formula  case  functional  remark  result
clean Cu(111)  reaction Hf(NMe2)4 → C8H23HfN4* + H* (by C-H scission; Hf(NMe2)4 = tetrakis(dimethylamido)hafnium) at a full inhibitor layer of 3-hexyne (bound by hexyne → C6H9* + ½ H2; 2.7 per nm²), A = 1.48 nm², P = 10 Pa  transition-state theory on rev-vdW-DF2//r2SCAN+rVV10  not checked against measurements; a product has no bond to the surface, and might desorb; an unconfirmed saddle; the inhibitors move aside, over an unknown barrier; with estimated vibrations  log10 of the reverse rate constant in s⁻¹ at 250 °C 12.2
Al2O3 (amorphous, bare surface)  reaction Hf(NEtMe)4 → Hf(NEtMe)3* + NEtMe* (Hf(NEtMe)4 = tetrakis(ethylmethylamido)hafnium), A = 1.11 nm², P = 10 Pa  transition-state theory on optB88-vdW//r2SCAN+rVV10  r2SCAN+rVV10 missed its lab check on sticking probabilities; an unconfirmed saddle; crowded by its periodic images; one patch of a glass that a learned potential made; with estimated vibrations  log10 of the reverse rate constant in s⁻¹ at 250 °C 12.3
hydroxylated α-cristobalite SiO2(101) (4.9 single silanols/nm²)  reaction O-H* + MoCl5 → O-MoCl4* + HCl, A = 1.63 nm², P = 10 Pa  transition-state theory on optB88-vdW//r2SCAN+rVV10  r2SCAN+rVV10 missed its lab check on sticking probabilities; a higher saddle may lie on the way  log10 of the reverse rate constant in s⁻¹ at 250 °C 12.4; log10 of the reactive uptake coefficient at 250 °C 0.0
(3 NH2 + 1 NH3) per 4 top Al atoms on AlN(0001)  reaction N-H* + SiMe2(NMe2)2 → N-SiMe2(NMe2)* + HNMe2 (SiMe2(NMe2)2 = bis(dimethylamino)dimethylsilane), A = 1.00 nm², P = 10 Pa  transition-state theory on ωB97M-V//r2SCAN+rVV10  r2SCAN+rVV10 missed its lab check on sticking probabilities; includes a surface proton's move; the polar slab has an unscreened field  log10 of the reverse rate constant in s⁻¹ at 250 °C -6.0
bare cubic TaN(100), distorted  reaction HfI4 → HfI3* + I*, A = 1.54 nm², P = 10 Pa  transition-state theory on r2SCAN+rVV10  this method missed its lab check on sticking probabilities; its electronic state is in doubt; the ideal slab's distortion is peculiar to this cell; the product is barely a minimum  log10 of the reverse rate constant in s⁻¹ at 250 °C 12.1
clean Ru(0001)  reaction HfCp(NMe2)3 → C11H22HfN3* + H* (by C-H scission; HfCp(NMe2)3 = (cyclopentadienyl)tris(dimethylamido)hafnium) at a full inhibitor layer of ethanol (bound by EtOH → C2H5O* + ½ H2; 5.7 per nm²), A = 1.57 nm², P = 10 Pa  transition-state theory on rev-vdW-DF2//r2SCAN+rVV10  not checked against measurements; a product has no bond to the surface, and might desorb; an unconfirmed saddle; the inhibitors move aside, over an unknown barrier; with estimated vibrations  log10 of the reverse rate constant in s⁻¹ at 250 °C 10.9
Co native oxide surface model: wurtzite CoO(0001), 5.7 OH/nm², all bridging  reaction [C5H7O2]* + HfCl4 → Cl* + [C5H7O2]HfCl3* at a full inhibitor layer of acetylacetone (enol) (bound by Hacac + OH* → C5H7O2* + H2O; 2.8 per nm²), A = 1.40 nm², P = 10 Pa  transition-state theory on HSE06-D3(BJ)//r2SCAN+rVV10  not checked against measurements; from a constrained structure, not a true saddle; other bonds change too; with estimated vibrations  log10 of the reverse rate constant in s⁻¹ at 250 °C 2.1
clean Mo(110)  reaction Mo(PhEt)2 → C16H19Mo* + H* (by C-H scission; Mo(PhEt)2 = bis(ethylbenzene)molybdenum) at a full inhibitor layer of acetic acid (bound by AcOH → C2H3O* + O* + ½ H2; 3.9 per nm²), less one molecule per cell,, A = 1.54 nm², P = 10 Pa  transition-state theory on optB88-vdW//r2SCAN+rVV10  not checked against measurements; an unconfirmed saddle; the inhibitors move aside, over an unknown barrier; with estimated vibrations  log10 of the reverse rate constant in s⁻¹ at 250 °C 8.2; log10 of the reactive uptake coefficient at 250 °C 0.0
clean TiN(100)  reaction MoCl5 → MoCl4* + Cl* at a full inhibitor layer of 1-hexyne (bound by BuCCH → C6H9* + ½ H2; 5.6 per nm²), A = 1.78 nm², P = 10 Pa  transition-state theory on optB88-vdW//r2SCAN+rVV10  not checked against measurements; from a constrained structure, not a true saddle; the inhibitors move aside, over an unknown barrier; the rate leaves out the wait in a deeper state, so may be far too fast; the top may be a constrained point on the way into the layer; with estimated vibrations  log10 of the reverse rate constant in s⁻¹ at 400 °C -6.2; log10 of the reactive uptake coefficient at 400 °C -5.4
native oxide of molybdenum, modeled as amorphous MoO3 with 4.1 OH per nm²  reaction RuO4 → RuO4 (which only trades O with the surface, and is left with no bond to it), A = 1.46 nm², P = 10 Pa  transition-state theory on rev-vdW-DF2//r2SCAN+rVV10  this method missed its lab check on sticking probabilities; a product has no bond to the surface, and might desorb; an upper limit; from a constrained structure, not a true saddle; one patch of a glass that a learned potential made; with estimated vibrations  log10 of the reverse rate constant in s⁻¹ at 250 °C 3.4
Cu2O(100) with 5.6 bridging OH per nm² (a model of copper's native oxide)  reaction HfCl4 → HfCl3* + Cl* at a full inhibitor layer of (dimethylamino)trimethylsilane (bound by SiMe3(NMe2) + H* → SiC3H9* + C2H7N; 2.8 per nm²), 1.43 nm² cell, gas at 10 Pa  transition-state theory on optB88-vdW//r2SCAN+rVV10  not checked against measurements; a product has no bond to the surface, and might desorb; a surface atom is drawn up, over an unknown barrier; with estimated vibrations  log10 of the reverse rate constant in s⁻¹ at 250 °C -7.4
amorphous HfO2 surface bearing 6.7 OH groups per nm²  reaction O-H* + Hf(NMe2)4 → O-Hf(NMe2)3* + HNMe2 (Hf(NMe2)4 = tetrakis(dimethylamido)hafnium) at a full inhibitor layer of (dimethylamino)trimethylsilane (bound by SiMe3(NMe2) + H* → SiC3H9* + C2H7N; 2.5 per nm²), A = 1.19 nm², P = 10 Pa  transition-state theory on HSE06-D3(BJ)//r2SCAN+rVV10  not checked against measurements; a surface atom is drawn up, over an unknown barrier; one patch of a glass that a learned potential made; the top may be a constrained point on the way into the layer; with estimated vibrations  log10 of the reverse rate constant in s⁻¹ at 250 °C 5.9
clean W(110)  reaction HfCp(NMe2)3 → C11H22HfN3* + H* (by C-H scission; HfCp(NMe2)3 = (cyclopentadienyl)tris(dimethylamido)hafnium) at a full inhibitor layer of ethanethiol (bound by EtSH → C2H5S* + ½ H2; 6.1 per nm²), A = 1.48 nm², P = 10 Pa  transition-state theory on r2SCAN+rVV10  not checked against measurements; a product has no bond to the surface, and might desorb; an unconfirmed saddle; with estimated vibrations  log10 of the reverse rate constant in s⁻¹ at 250 °C -4.0
clean Pt(111)  reaction Mo(C6H6)2 → C12H11Mo* + H* (by C-H scission), A = 1.07 nm², P = 10 Pa  transition-state theory on r2SCAN+rVV10  this method missed its lab check on sticking probabilities; crowded by its periodic images; its electronic state is in doubt  log10 of the reverse rate constant in s⁻¹ at 250 °C 3.7; log10 of the reactive uptake coefficient at 250 °C 0.0
a-Si3N4 with 4.3 NH2/nm² and 4.3 NH/nm²  reaction NMe3 → C3H9N* (in which the surface's N-Si bond parts; NMe3 = trimethylamine), A = 1.16 nm², P = 10 Pa  transition-state theory on r2SCAN+rVV10  this method missed its lab check on sticking probabilities; its edge-sharing tetrahedra may be unusually reactive; one patch of a glass that a learned potential made; other bonds change too; the slab has a lower form  log10 of the reverse rate constant in s⁻¹ at 250 °C 2.0
bare WC(0001), ending in W  reaction Ru(EtCp)2 → C14H17Ru* + H* (by C-H scission; Ru(EtCp)2 = bis(ethylcyclopentadienyl)ruthenium) at a full inhibitor layer of aniline (bound by aniline → C6H6N* + ½ H2; 3.4 per nm²), less one molecule per cell,, 0.88 nm² cell, gas at 10 Pa  transition-state theory on optB88-vdW//r2SCAN+rVV10  not checked against measurements; with estimated vibrations  log10 of the reverse rate constant in s⁻¹ at 250 °C 4.2; log10 of the reactive uptake coefficient at 250 °C 0.0
amorphous WO3 with 4.1 OH per nm² (a model of tungsten's native oxide)  reaction [C4H12NSi]H* + Hf(NMe2)4 → [C4H12NSi]Hf(NMe2)3* + HNMe2 (Hf(NMe2)4 = tetrakis(dimethylamido)hafnium) at a full inhibitor layer of bis(dimethylamino)dimethylsilane (bound by SiMe2(NMe2)2 + 2 H* → SiC4H13N* + C2H7N; 2.0 per nm²), 1.46 nm² cell, gas at 10 Pa  transition-state theory on optB88-vdW//r2SCAN+rVV10  not checked against measurements; a structure isn't fully relaxed; from a constrained structure, not a true saddle; one patch of a glass that a learned potential made; other bonds change too; the reference layer relaxed to a lower form; with estimated vibrations  log10 of the reverse rate constant in s⁻¹ at 250 °C -4.9; log10 of the reactive uptake coefficient at 250 °C -15.7